Simulation summary

C1 Hf2 Mn2 Si2 (C2/m); DFT-r2SCAN; volume 13.8 Å³ per atom
Fe1 O8 Rb1 S2 (C2/m); r2SCAN+U; electrons per atom (filled shells, Rb 4p) 6.0; band centre from the valence band top (filled shells, Rb 4p) -7.88 eV; electrons per atom (filled shells, Fe 3d) 5.6; band centre from the valence band top (filled shells, Fe 3d) -5.89 eV; electrons per atom (filled shells, S 3p) 1.2; band centre from the valence band top (filled shells, S 3p) -6.09 eV
F8 H2 Ir1 Na2 (C2/m); DFT-r2SCAN; energy above hull 0.0 meV/atom; cohesive energy 3.77 eV/atom; density 4.40 g/cm³; formation energy with spin-orbit coupling -2.167 eV/atom; cohesive energy with spin-orbit coupling 3.72 eV/atom
Sc2MgCu2 (P4/mbm); DFT-r2SCAN; interband ε2 (3 eV) 7.5; interband ε2 (5 eV) 6.5
C₁₅H₁₀F₆S₂ (P1̄); r2SCAN+rVV10; formation energy -0.39 eV per atom
Fe1 Mg1 O10 Si4 (P4/ncc); r2SCAN+U; energy above hull 60 meV/atom; density 3.03 g/cm³
Al2 Eu1 Ge1 (Pnma); DFT-r2SCAN; log moment slope with log volume 0.02; hydrostatic bulk modulus 59.6 GPa
Ca2 Ni3 P4 Pd1 (P4̄m2); DFT-r2SCAN; absorption of a small sphere in water (400 to 700 nm) 26 μm²/μm³; absorption of a small sphere in water (700 to 1350 nm) 5.9 μm²/μm³
As3 Ca2 Pt7 Sc1 (I4̄m2); DFT-r2SCAN; plasma frequency 2.52 eV; rms Fermi velocity 3.83 ×10⁵ m/s; resistivity times mean free path 33.1 ×10⁻¹⁶ Ω m²; lowest plasma frequency 2.11 eV; highest plasma frequency 2.70 eV; resistivity times mean free path along best axis 27.1 ×10⁻¹⁶ Ω m²
Li2 Mn5 O10 (P1̄); r2SCAN+U shifted to the HSE06 gap; refractive index at 589 nm (at 35° from c) 2.54; refractive index at 589 nm (at 39° from b) 3.06; refractive index at 589 nm (at 39° from a) 5.48
Cl3 Eu1 Rb1 (R3c); r2SCAN+rVV10; electron effective mass 0.46 electron masses
C2 Ga1 Hf4 Te1 (P6̄m2); DFT-r2SCAN; elastic constant (C11) 285 GPa; elastic constant (C12) 70.4 GPa; elastic constant (C13) 85.4 GPa; elastic constant (C33) 277 GPa; elastic constant (C44) 110 GPa
Cu2 Ga3 Ti1 (Cmmm); DFT-r2SCAN; formation energy -0.24 eV per atom
B2 Ca1 Fe1 Ru1 (I4̄m2); DFT-r2SCAN; mean Bader basin volume (Ca) 13.8 Å³; mean Bader basin volume (Fe) 12.5 Å³; mean Bader basin volume (Ru) 18.5 Å³; mean Bader basin volume (B) 13.6 Å³
La1 Mo1 P2 Ru1 (I4̄m2); DFT-r2SCAN; formation energy -0.96 eV per atom
Ce1 Np5 S6 (C2/m); DFT-r2SCAN; magnetic moment 0.00 μB per atom
La2 O9 Ti3 (P1̄); DFT-r2SCAN; bulk modulus 131 GPa
Fe4 Hf1 Rh1 (F4̄3m); DFT-r2SCAN; electrons per atom (filled shells, Hf 5d) 3.2; band centre from the Fermi level (filled shells, Hf 5d) -2.67 eV; electrons per atom (filled shells, Fe 3d) 6.7; band centre from the Fermi level (filled shells, Fe 3d) -2.65 eV; electrons per atom (filled shells, Rh 4d) 8.3; band centre from the Fermi level (filled shells, Rh 4d) -2.78 eV
Ga3 Rh1 Sr2 (P6₃/mmc); DFT-r2SCAN; states at the Fermi level 0.45 per eV per atom
Ag1 Br6 Eu1 Fr2 (Fm3̄m); r2SCAN+rVV10; sizes of spin moments (with spin-orbit coupling, Eu) 6.33 μB; net spin moment (with spin-orbit coupling) 5.99 μB per formula unit
Au1 Ge2 La1 Mg1 (I4̄m2); DFT-r2SCAN; electrons per atom (filled shells, Ge 4s) 1.5; band centre from the Fermi level (filled shells, Ge 4s) -9.18 eV; electrons per atom (filled shells, Ge 4p) 3.3; band centre from the Fermi level (filled shells, Ge 4p) -3.37 eV
Cr1 P1 V1 (P6̄2m); DFT-r2SCAN; formation energy -0.64 eV per atom
VNi12Ge3 (P4/mmm); DFT-r2SCAN; interband ε2 (0.5 eV) 43; interband ε2 (0.75 eV) 58; interband ε2 (1 eV) 63; interband ε2 (1.25 eV) 67; interband ε2 (1.5 eV) 57; interband ε2 (2 eV) 30
Na3 S6 Sn2 U1 (C2/m); DFT-HSE06; calculated least direct gap 1.61 eV
Te1 Ti2 Zr1 (Cmcm); DFT-r2SCAN; field gradient Vzz (Zr) 7.43 ×10²¹ V/m²; field gradient's asymmetry (Zr) 0.17; quadrupole coupling size (Zr) 31.6 MHz; highest NQR line (Zr) 9.43 MHz; field gradient Vzz (Ti) -1.93 ×10²¹ V/m²; field gradient's asymmetry (Ti) 0.45
Au5 Ca6 Sn1 (Immm); DFT-r2SCAN; mean Bader basin volume (Ca) 14.0 Å³; mean Bader basin volume (Au) 34.0 Å³; mean Bader basin volume (Sn) 37.5 Å³
In1 Li1 O4 Sn1 (Imma); DFT-r2SCAN; volume 12.7 Å³ per atom
Ba1 Cu1 P1 (P6₃/mmc); DFT-r2SCAN; mean Bader charge (Ba) 1.30 e; mean Bader charge (Cu) -0.01 e; mean Bader charge (P) -1.29 e
Ir1 K1 N2 Na2 (Pnnm); DFT-r2SCAN; electron density of states mass 7.9 m_e; effective density of conduction states at 300 K 5.6e+20 per cm³; distance to the next conduction band 0.00 eV; hole mass 1.7 m_e; hole density of states mass 6.8 m_e; effective density of valence states at 300 K 4.5e+20 per cm³
filled skutterudite SrPt₄Ge₁₂; DFT-r2SCAN; states at the Fermi level per eV per atom of its element (Sr 4d) 0.28; states at the Fermi level per eV per atom of its element (Pt 5d) 0.15; states at the Fermi level per eV per atom of its element (Ge 4s) 0.037; states at the Fermi level per eV per atom of its element (Ge 4p) 0.54
Au8 In3 (C2/m); DFT-r2SCAN; colour CIELAB (L*) 89; colour CIELAB (a*) 0.00; colour CIELAB (b*) 5; colour CIELAB (C*) 5
Ba1 In3 Mg2 (P6₃/mmc); DFT-r2SCAN; plasma frequency 4.42 eV; rms Fermi velocity 6.43 ×10⁵ m/s; resistivity times mean free path 17.2 ×10⁻¹⁶ Ω m²; lowest plasma frequency 3.59 eV; highest plasma frequency 4.78 eV; resistivity times mean free path along best axis 15.1 ×10⁻¹⁶ Ω m²